Computed values

## stibnite Sb2S3 (Pnma, #62), N interstitial (N(i))
DD-RSH-CAM results
remark: a lower state may be missing; a further charge may be stable; this method missed its lab check
most positive stable charge: 5 e
lowest thermodynamically stable charge state: -3 e

## zircon (ZrSiO4), substitutional Ru on the Si site (RuSi)
r²SCAN results
remark: the spin is unsure
unpaired-electron count n_unp at a net charge of +3: 1
unpaired-electron count n_unp at a net charge of +2: 2
unpaired-electron count n_unp at a net charge of -2: 2
unpaired-electron count n_unp at a net charge of -3: 1
unpaired-electron count n_unp at a net charge of -4: 0.0
μ_Ru in the PAW sphere at defect charge state q = +3: 0.54 μ_B

## amorphous In-Ga-Zn oxide (In:Ga:Zn = 1:4:1), O atom (neighbours Ga at 1.86 Å (which has 4 O), Ga at 1.96 Å (3 O), In at 2.14 Å (6 O); 2.28 Å from the defect) at an O vacancy (charge 0; the missing O was bonded to 3 Ga; nearest metals Ga at 1.2 Å, Ga at 1.7 Å, Ga at 3.0 Å, Zn at 3.1 Å and Ga at 3.5 Å)
LAK on r2SCAN geometries results
remark: such values missed their lab check; a learned potential made the glass
C_Q(¹⁷O): 5.17 MHz
η (EFG): 0.68

## initially bare Pd(111), after adsorbing 11.4 Br per nm², reaction HBr(g) → Br(surface) + 1/2 H2(g), 0.79 nm² cell
rev-vdW-DF2//r2SCAN+rVV10 results
remark: r2SCAN+rVV10 missed its lab check; a rebuilt layer, which a real surface needn't reach; its electronic state is in doubt; r2SCAN+rVV10's magnetism here may be an artefact
average ΔE of reaction over the coverage range from zero to the present coverage: -0.70 eV

## gaseous AuF, name: gold monofluoride
binary-encounter-Bethe (BEB) theory on G0W0 levels//ωB97X-D3(BJ) results
remark: not checked against measurements
⟨σ_ion v⟩ for Maxwellian electrons at kT_e = 2 eV: 1.5e-16 m³/s
⟨σ_ion v⟩ for Maxwellian electrons at kT_e = 3 eV: 1.4e-15 m³/s
⟨σ_ion v⟩ for Maxwellian electrons at kT_e = 5 eV: 9.8e-15 m³/s
⟨σ_ion v⟩ for Maxwellian electrons at kT_e = 10 eV: 5.2e-14 m³/s

## reaction CH3OH* → CH3O* + H* on Ru(10-15) precovered with 2.2 TMM per nm², 1.35 nm² cell, tmm: trimethylenemethane
harmonic transition-state theory on r2SCAN+rVV10//rev-vdW-DF2 results
remark: the same calculation in rev-vdW-DF2 missed its lab check on clean surfaces' barriers; the layer has a lower arrangement that the search missed; counts from the reactant's rearranged layer; the top may be too high, as its layer is in a higher form than the reactant's; the search may have missed a lower arrangement of the layer; any barrier to entering the layer is left out
common logarithm of the reaction probability per surface collision from the gas phase at 300 °C, layer blocking not included: 0.0

## intact Si–O bond near the interface of amorphous SiO2 on a β-Ga2O3(-201) substrate, 1.7 Å into the amorphous SiO2 from interface 1, total charge 0, reaction: Si-O + H2 → Si-H + H-O
HSE06 results
remark: one path at one site in one model; the bonds that change differ from those named; an end point may not be fully relaxed; more than one step, with one saddle converged; the reactants have a lower arrangement; not checked against measurements
ΔE‡ (forward): 1.09 eV

## lone Ni adatom at a square-microfaceted A step on Rh(111)
RPBE results
remark: the same calculation in r2SCAN+rVV10 missed its lab check on metal adatoms
E_ads at the step foot (vs. free atom, negative = bound): -4.034 eV